Simulation summary

formula; space group; case; method; magnetization M [μB per atom]
C12H12Br2Cl2CuN2; P-1; +1.5% biaxial strain in the (001) plane; DFT (LDA); 0.03
CoPt7Si2; I4/mmm, no. 139; -; LAK; 0.30
BaMoF6; R-3, no. 148; +2.25% shear deformation between [11-20] and [0001]; DFT-PBEsol; 0.25
rosiaite-type nickel antimonate; -; P = 6 GPa; revTPSS; 0.22